We ran ωB97X-D3(BJ) on the activated complex in the gas-phase protolytic reaction between Ru(OH)2Cl2 and H2O that yields Ru(OH)3Cl and HCl (on the singlet potential energy surface) and found that its H-Cl distance (forming bond) is 1.55 Å and its H-Cl Mayer bond order (forming bond) is 0.54.
When the gas-phase adduct of YCl3 with SiHCl3 preceding the silylation step that forms Y(SiCl3)Cl2 and HCl (in the singlet electronic state) is calculated with ωB97X-D3(BJ), the H-Cl distance (bond that the reaction forms) is 3.07 Å and the H-Cl Mayer bond order (bond that the reaction forms) is 0.00.
When the pre-reactive complex for the protonolysis reaction Ta(CH3O)Cl4 + CH3OH → Ta(CH3O)2Cl3 + HCl in the gas phase (in the singlet electronic state) is calculated with ωB97X-D3(BJ), the H-Cl distance (bond that the reaction forms) is 2.46 Å and the H-Cl Mayer bond order (bond that the reaction forms) is 0.03.
We ran ωB97X-D3(BJ) on the transition state of the gas-phase protolysis CoCl2 + HCOOH → Co(HCOO)Cl + HCl (quartet path) and found that its H-Cl distance (forming bond) is 1.35 Å and its H-Cl Mayer bond order (forming bond) is 0.80.
When TS(CoCl2 + SiH2Cl2 → Co(SiHCl2)Cl + HCl, gas-phase silylation) (multiplicity 4) is calculated with ωB97X-D3(BJ), the H-Cl distance (forming bond) is 1.29 Å and the H-Cl Mayer bond order (forming bond) is 0.95.
When the transition state of the gas-phase protolysis WO(NH2)3Cl + NH3 → WO(NH2)4 + HCl (singlet path) is calculated with ωB97X-D3(BJ), the H-Cl distance (forming bond) is 1.40 Å and the H-Cl Mayer bond order (forming bond) is 0.74.
When TS(WO2Cl2 + SiH2Cl2 → WO2(SiHCl2)Cl + HCl, gas-phase silylation) (on the singlet potential energy surface) is calculated with ωB97X-D3(BJ), the H-Cl distance (forming bond) is 1.42 Å and the H-Cl Mayer bond order (forming bond) is 0.59.
When the transition state of the gas-phase protolysis WO2(OH)Cl + H2O → WO2(OH)2 + HCl (singlet path) is calculated with ωB97X-D3(BJ), the H-Cl distance (forming bond) is 1.49 Å and the H-Cl Mayer bond order (forming bond) is 0.60.
We ran ωB97X-D3(BJ) on the transition state of the gas-phase protolysis MoCp2Cl2 + HCOOH → Mo(HCOO)Cp2Cl + HCl (on the singlet potential energy surface) (remark: spin-contaminated) and found that its H-Cl distance (forming bond) is 1.94 Å and its H-Cl Mayer bond order (forming bond) is 0.25.